Computed values

| Crystal | System | Functional | Remark | Isotropic ⁶⁷Zn hyperfine coupling [MHz] | Principal ⁶⁷Zn hyperfine value (smallest in size) [MHz] | Principal ⁶⁷Zn hyperfine value (middle in size) [MHz] | Principal ⁶⁷Zn hyperfine value (largest in size) [MHz] |
|---|---|---|---|---|---|---|---|
| low-density amorphous structure of InGaZnO₄ at 4.75 grams per cubic centimetre | Zn atom (neighbours O at 1.90, 1.94, 2.01 and 2.04 Å; nearest metal In at 3.08 Å; 3.99 Å from the defect) at an O vacancy holding one H (charge 0; as H on metal; the missing O was bonded to 3 In; nearest metals In at 2.3 Å, In at 2.3 Å, In at 3.0 Å, Zn at 3.2 Å and Ga at 3.2 Å) | DFT (r2SCAN) | not checked against measurements; a learned potential made the glass; the isotropic part lacks core polarization; this form is never the stable one in HSE06 | 3.4 | 2.4 | 3.1 | 4.6 |